DFT results

DFT-r2SCAN gives a Cu interstitial next to a La-for-Hf substitution in monoclinic hafnium(IV) oxide (P2$_1$/c) (charge +2) (remark: such values missed their lab check, which had only other elements; the frozen core may make Hf's shifts 10 to 20% too large) an initial-state Hf 4f BE shift vs. pristine bulk (one atom, 2.4 Å from defect center) of 0.45 eV, an initial-state Hf 4f BE shift vs. pristine bulk (one atom, 2.7 Å from defect center) of 0.66 eV, an initial-state Hf 4f BE shift vs. pristine bulk (one atom, 3.9 Å from defect center) of 0.52 eV and an initial-state Hf 4f BE shift vs. pristine bulk (one atom, 4.2 Å from defect center) of 0.66 eV.
harmonic transition-state theory on rev-vdW-DF2 predicts that the reaction MoO2(acac)2* → MoO2(acac)* + acac* on Mo(110) precovered with 4.6 O per nm² (1.75 nm² cell, acac: acetylacetonate) (remark: this method missed its lab check on clean surfaces' barriers; DFT didn't follow the whole path; may be too fast, as any rise to the separated fragments isn't counted; further bonds break past the saddle) has a decadic logarithm of the forward rate coefficient in s⁻¹ at 200 °C of 3.1, a decadic logarithm of the forward rate coefficient in s⁻¹ at 300 °C of 4.8, a decadic logarithm of the forward rate coefficient in s⁻¹ at 400 °C of 6.1 and a log₁₀ of the reaction probability per gas-surface collision at 300 °C, without blocking by the layer of 0.0.
rev-vdW-DF2//r2SCAN+rVV10 predicts that the reaction Si-H* + Ge(NMe2)4 → Si-Ge(NMe2)3* + HNMe2 (ligand exchange on a hydrogen-ended surface) on Si(100)-2×1 fully terminated by H–Si–Si–H dimers (1.18 nm² cell) (remark: not checked against measurements) has a reactant E$_{ad}$ (negative for exothermic adsorption) of -0.66 eV, an E(separated products) − E(separated reactants) of -0.81 eV, an E(adsorbed products before desorption) − E(separated reactants) of -1.16 eV and an energy of desorption of the volatile reaction product of 0.35 eV.
ωB97M-V//ωB97X-D3(BJ) gives gaseous Mo(CO)5(PMe3) (name: pentacarbonyl(trimethylphosphine)molybdenum) (remark: not checked against measurements) an EA_ad (anion is a loosely bound fragment complex) of 0.09 eV and an anion VDE (anion is a weakly bound complex of fragments) of 2.13 eV.
PBE0-D3(BJ) on r2SCAN+rVV10 geometries predicts that one Xe atom in amorphous hydrogenated silicon with 10 at.% hydrogen content (simulated as H$_{12}$Si$_{108}$) (at one cell's lowest site, centred 2.34 Å from the nearest atom of the undisturbed glass, closest contact Xe to H 2.60 Å) (remark: not checked against measurements; a learned potential made the glass) has an insertion energy (from the gas phase, negative when bound) of 0.16 eV.
r2SCAN+rVV10 predicts that initially clean amorphous Al$_2$O$_3$ after adsorption of 5.4 HCl/nm² (1.11 nm² cell) (remark: a rebuilt layer, which a real surface needn't reach; from a provisional projection; one patch of a glass that a learned potential made) has an average ICOHP per intact Al–O backbond prior to modification, for raised surface Al coordinated to 2 added Cl of -6.00 eV.
LAK on r2SCAN geometries gives an O vacancy holding one H (charge 0; as H on metal; the missing O was bonded to 1 In and 2 Ga; nearest metals Ga at 1.8 Å, Ga at 2.0 Å, In at 2.5 Å, In at 2.6 Å and Ga at 3.5 Å) in amorphous In-Ga-Zn oxide (In:Ga:Zn = 2:3:1) (remark: not checked against measurements; a learned potential made the glass; it may ionize in a larger cell; this form is never the stable one in HSE06) a standard deviation σ of the entire In, Ga and H hyperfine pattern in ESR of 570.0 mT, an RMS field spread σ$_B$ of the whole In, Ga and H EPR hyperfine pattern about its center of gravity (largest single-nucleus contribution excluded) of 47.5 mT and a spin-density participation ratio normalised to a cell of about 170 atoms of 0.044.
harmonic transition-state theory on rev-vdW-DF2 gives the reaction Ru(acac)2(CO)2* → Ru(CH3C(O)CHC(CH2)O)(acac)(CO)2* + H* on Ru(10-15) precovered with 5.9 Si per nm² (1.69 nm² cell, acac: acetylacetonate) (remark: this method missed its lab check on clean surfaces' barriers; may be too fast, as any rise to the separated fragments isn't counted) a decadic logarithm of the forward rate coefficient in s⁻¹ at 200 °C of 9.2, a decadic logarithm of the forward rate coefficient in s⁻¹ at 300 °C of 9.6, a decadic logarithm of the forward rate coefficient in s⁻¹ at 400 °C of 10.0 and a log10 of the reactive sticking probability at 300 °C of 0.0.